Computed values

Task: estimate the r²SCAN+rVV10 result for a (100)-oriented surface of B$_{2}$S$_{3}$ in No. 14 (outermost layer B, subsurface 2 S and B).
Answer: B surface-atom displacement along the outward normal, referenced to the slab center -0.07 Å

Task: estimate the r²SCAN with HSE06 band edges result for interstitial beryllium in BeHgSe$_{2}$ in No. 122.
Answer: number of unpaired spins in charge state +2 0.00, number of unpaired spins in charge state +1 1 and number of unpaired spins in charge state 0 0.00

Q: What does DFT-r2SCAN give for a (0001)-oriented surface of Sn$_{6}$Mn$_{6}$Zr in No. 191 (outermost layer a half-occupied layer of Sn, subsurface Sn)?
A: The mean tensile surface stress (τ$_{11}$ + τ$_{22}$)/2 is 1.1 N/m.

Q: What does DFT-r2SCAN give for a statistically disordered mixed crystal of Pb$_{x}$Ti$_{1-x}$O$_{2}$ (x = 0.5) in No. 136?
A: The volume per atom is 12.2 A^3/atom.

Q: What does DD-RSH-CAM give for an oxygen monovacancy in WBi$_{2}$O$_{6}$ in No. 41 (at (0.23, 0.25, 0.71) on the 8b Wyckoff position) (remark: further charges may be stable; By its imaginary polar vibration the perfect crystal would distort at 0 K, and these numbers are for the undistorted form)?
A: The charge-state transition level (0/+2) referenced to the VBM is 3.13 eV and the charge-state transition level (0/+2) under the CBM is 0.79 eV.

Task: estimate the DFT-r2SCAN result for a self-trapped electron polaron in RhAs$_{2}$ in No. 14 (remark: no self-trapped carrier was found).
Answer: E$_{trap}$ 0.00 eV

Q: What does DFT-r2SCAN give for a (0001)-oriented surface of Hf$_{5}$Ge$_{3}$ in No. 193 (outermost layer a half-occupied layer of Hf, subsurface Hf$_{3}$Ge$_{3}$)?
A: The E$_{vac}$ − E$_{F}$ is 3.45 eV.

Task: estimate the PBE0 result for an oxygen–indium divacancy (V$_\text{O}$–V$_\text{In}$) in bixbyite In$_{2}$O$_{3}$ (remark: the host may rearrange around v_In–v_O(+3); the host may rearrange around v_In–v_O(+2)).
Answer: charge-state transition level (+2/+3) referenced to the VBM 0.71 eV

Task: estimate the r²SCAN+rVV10 result for the (11-20) surface of Eu4OBr6 in P63mc (ending in Br (out of EuBr2) over EuBr (out of EuBr2) and Eu2OBr2).
Answer: mean tensile surface stress (τ$_{11}$ + τ$_{22}$)/2 0.2 N/m

Q: What does r²SCAN+rVV10 give for a statistically disordered mixed crystal of HgSe$_{1-x}$Te$_{x}$ (x = 0.881) in No. 154?
A: The ΔH$_{mix}$ is 3.9 meV per atom, the solid-solution interaction parameter W is 0.075 eV per shared site, the ρ is 8.83 g/cm3 and the excess volume relative to Vegard's law is 0.3 %.

Task: estimate the DFT-r2SCAN result for a (010)-oriented surface of IrRuO$_{4}$ in No. 65 (outermost layer O, subsurface RuIrO$_{2}$).
Answer: mean tensile surface stress (τ$_{11}$ + τ$_{22}$)/2 0.4 N/m

Task: estimate the DFT-r2SCAN result for Nb$_{6}$SrO$_{16}$ in No. 38.
Answer: calculated energy gap 2.19 eV

Task: estimate the DFT-r2SCAN result for a statistically disordered mixed crystal of AgGa$_{x}$In$_{1-x}$O$_{2}$ (x = 0.5) in No. 166.
Answer: mean separation between nearest-neighbor gallium and oxygen atoms 2.01 Å and mean separation between nearest-neighbor indium and oxygen atoms 2.16 Å

Q: What does DFT-r2SCAN give for a (001)-oriented surface of Bi$_{2}$Ni$_{2}$ZrMg in No. 122 (outermost layer a half-occupied layer of Ni, subsurface MgZrBi$_{2}$, from the bulk band edges)?
A: The electron affinity χ is 3.42 eV.

Task: estimate the DFT-HSE06 result for the yttrium-strontium pair (Y$_\text{Zr}$–Sr$_\text{Hf}$) in ordered Hf$_{0.5}$Zr$_{0.5}$O$_{2}$ in No. 7 (ordered alloy phase).
Answer: complex binding energy (positive = bound) for Fermi level in the middle of the gap -0.25 eV and complex binding energy (positive = bound) for Fermi level at the conduction band minimum -0.25 eV

Task: estimate the DFT-r2SCAN result for the (101) surface of Mn5Sn7 in I4mm (ending in half a plane of Sn over Sn and, on the other side, ending in half a plane of Sn over Mn).
Answer: mean surface energy γ 0.71 J/m² and half the trace of the mean surface stress tensor (tensile positive) 0.8 N/m